crystal	symmetry	system	theory	result
Re2N3F3	C2	+0.75% uniaxial strain along [001]	GGA-PBEsol	strain energy per atom 0.222 meV per atom; uniaxial normal stress (compression negative) 0.997 GPa
TiSn3O8	Pmmm	-	GGA-PBEsol	theoretical min. direct gap 0.998 eV
TaMo<sub>3</sub>As<sub>4</sub>	P-6m2	uniaxial [0001] strain of -1%	GGA-PBE	electronic density of states near the Fermi level (within about 0.2 eV) 0.424 states/eV per atom; strain energy per atom 1.410 meV per atom; uniaxial normal stress (compression negative) -2.626 GPa
Zn<sub>3</sub>P<sub>2</sub>	Ia-3	biaxially strained by +1% in the (001) plane	PET-MAD-S 1.6+D3(BJ) (machine-learned potential)	strain energy per atom 1.171 meV per atom; half-trace of the in-plane stress tensor (compression negative) 1.062 GPa